ordered Si₀.₇₅Ge₀.₂₅ (Imm2)
functional: SevenNet-0 (machine-learned potential)
ΔHf: 0.00 eV atom⁻¹

cesium calcium bromide (CsCaBr₃) (P6₃/mmc)
functional: LDA
remark: doubtful: it includes the strain energy of another functional's geometry
ΔHf: -2.31 eV atom⁻¹

NbW₂Mo₃S₆Se₆ (P6̄2m)
functional: rev-vdW-DF2
ΔHf: -0.87 eV atom⁻¹

intermetallic SrPd₅ (P6/mmm)
functional: r²SCAN+rVV10
remark: doubtful: it includes the strain energy of another functional's geometry
ΔHf: -0.37 eV atom⁻¹